With PBEsol, we obtain for Hf2MoSi6 in I4/mmm a calculated band gap Eg of 0.00 eV.

With RPBE, we obtain for cubic BaO3Zr ((001) biaxial strain, ε = -3%) (remark: doubtful) a directionally averaged hole effective mass (harmonic mean) of 1.311 m0.

With PET-OMat-S (machine-learned potential), we obtain for ScPb2TaO6 in C2/m a Hill shear modulus of 70.69 GPa, a Hill Young's modulus EH of 183.7 GPa, a Hill-averaged Poisson ratio of 0.299, a polycrystalline longitudinal sound velocity of 5.258 km/s, a polycrystalline shear wave velocity of 2.815 km/s and a Debye temperature from elastic constants of 391.1 K.

Calculations on Al2CoRh in P4/mmm with LAK yield an average DOS within approximately ±0.2 eV of the Fermi level of 0.254 states/eV per atom, an average Fermi velocity of 5.269 10⁵ m/s, an electron spin polarization in an energy window around EF of 43.18 % and a largest atomic spin magnetic moment of 0.760 μB.